Crystal & Space group & Case & Theory & Mean outward shift of the defect site's first shell of neighbours [Å] & Largest shift of a host atom [Å] \\
\hline
Ce2 S2 Te1 & P-3m1 & neutral sulfur antisite on the tellurium site, 30-atom cell & PBE & -0.124 & 0.126 \\
C4 Hf1 Ta3 & R-3m & neutral hafnium antisite on the tantalum site, under +3% of biaxial strain in the (111) plane, 32-atom cell & PBE & 0.029 & 0.030 \\
Al3 Sn1 & I4/mmm & neutral vacancy on the aluminum sublattice (site 2 of 2), 32-atom cell & r2SCAN & -0.043 & 0.203 \\
hafnium titanate & Pmc2₁ & neutral vacancy on the oxygen sublattice (next to 2 Ti), 24-atom cell & PBEsol & -0.025 & 0.155 \\
Ge1 N4 Si1 Sn1 & Pm & neutral silicon antisite on the germanium site (site 2 of 2), 28-atom cell & r2SCAN & -0.087 & 0.132 \\
tantalum pentoxide & Cmmm & neutral vacancy on the oxygen sublattice (site 1 of 3), 28-atom cell & PBE & 0.056 & 0.203 \\
Sb4SeTe5 & P1 & neutral Se-on-Sb antisite (site 1 of 4), 30-atom cell & PBE & 0.011 & 0.344 \\
Ga4ScAlAs6 & Cm & neutral As vacancy (site 4 of 6), 36-atom cell & PBE & -0.405 & 0.471 \\
Sb2Se2Te & R3m & neutral Sb-on-Se antisite (6-fold site), under +3% of biaxial strain in the (0001) plane, 35-atom cell & PBE+D3(BJ) & 0.030 & 0.144 \\
β-diniobium nitride & - & neutral vacancy on the nitrogen sublattice (site 2 of 2), 27-atom cell & PBEsol & 0.013 & 0.036 \\
W3MoSe8 & P-6m2 & neutral W vacancy (site 1 of 2), 36-atom cell & PBE+D3(BJ) & -0.041 & 0.049 \\
Al1 Ga1 N2 & P3m1 & neutral vacancy on the nitrogen sublattice (next to 1 Al and 3 Ga), under +0.5% of biaxial strain in the (0001) plane, 36-atom cell & PBEsol & -0.064 & 0.093 \\
Ti3MoSi8 & Imm2 & neutral Si vacancy (next to 2 Mo, 4 Si and 2 Ti), 36-atom cell & PBE & -0.021 & 0.167 \\
Al1 As1 In1 P1 & R3m & neutral indium antisite on the phosphorus site, 28-atom cell & PBEsol & 0.180 & 0.327 \\
C2 Ta1 Zr1 & R-3m & neutral tantalum antisite on the zirconium site, 28-atom cell & r2SCAN & -0.051 & 0.051 \\
titanium orthosilicate & Cmmm & neutral titanium antisite on the silicon site, 24-atom cell & PBEsol & 0.116 & 0.149 \\